{"formula": "Zr5Sn3P", "sg": "No. 193", "case": "substitutional Pb on the Sn site, substitution level 1/12", "xc": "r²SCAN", "near-Fermi-level density of states (DOS, window half-width ≈ 0.4 eV) [states/eV per atom]": 0.493}
{"formula": "Ca2Sc3InO8", "sg": "Cm", "xc": "HSE06", "calculated band gap [eV]": 4.77}
{"formula": "CsH (cesium hydride)", "sg": "No. 194", "case": "neutral H vacancy, supercell size: 36 atoms", "xc": "HSE06", "calculated widest DOS gap near the Fermi level EF [eV]": 2.187, "calculated energy separation between the highest filled and lowest empty states [eV]": 0.723, "net spin magnetization integrated over the cell [Bohr magnetons]": 1, "max. atomic spin moment ms [Bohr magnetons]": 0.016, "measured": "CsH (Fm-3m): band gap = 4.4 eV (at zero pressure)"}
{"formula": "YPt2Al3", "sg": "No. 191", "xc": "PBEsol", "near-Fermi-level density of states (DOS, window half-width ≈ 0.4 eV) [states/eV per atom]": 0.393}
{"formula": "Ba2PdGe", "case": "(11-20)-oriented film, ≈9-Å-thick layer with the outermost Pd substituted by Ni, indices in the ordered crystal's lattice basis", "xc": "r²SCAN", "WF [eV]": 2.47}
{"formula": "IrAuSn4", "case": "(101)-oriented film, thickness ≈ 11 Å, indexed as {111} in the underlying cubic cell, Ge substituted for the outermost Sn", "xc": "PBEsol", "near-Fermi-level density of states (DOS, window half-width ≈ 0.2 eV) [states/eV per atom]": 0.412}
{"formula": "MgC2", "sg": "P42/mnm", "case": "Fe substituting for Mg, 1 in 16", "xc": "r2SCAN+rVV10", "energy of substitution [eV]": 2.54}
{"formula": "Na2Fe2OSe2", "sg": "No. 139", "xc": "PET-OMat-S (machine-learned potential)", "remark": "without LO-TO splitting", "highest phonon wavenumber at q = 0 (without LO–TO splitting) [cm^-1]": 424}
{"formula": "NaCd4P3", "sg": "R-3m", "case": "(11-20) surface, 4.3 Å film", "xc": "PET-OMat-S (machine-learned potential)", "surface energy γ [J/m²]": 0.40}
{"formula": "Ni2In3", "sg": "No. 164", "case": "substitutional Y on the In site (6-fold site), doped with 5.56% yttrium", "xc": "PBEsol", "near-Fermi-level density of states (DOS, window half-width ≈ 0.4 eV) [states/eV per atom]": 0.352}
{"formula": "ScAgSe2", "sg": "No. 113", "case": "neutral Ag vacancy, supercell size: 32 atoms", "xc": "AM05", "calculated widest DOS gap near the Fermi level EF [eV]": 0.507, "calculated energy separation between the highest filled and lowest empty states [eV]": 0.000}
{"formula": "InGa6P7", "sg": "R3m", "case": "Pb substituting for Ga (site 1 of 6), 1 in 18", "xc": "PBEsol", "remark": "doubtful: it relaxed to a cell whose proportions differ from the given one's by over 8%", "net spin magnetization integrated over the cell [Bohr magnetons]": 0.248, "max. atomic spin moment ms [Bohr magnetons]": 0.028}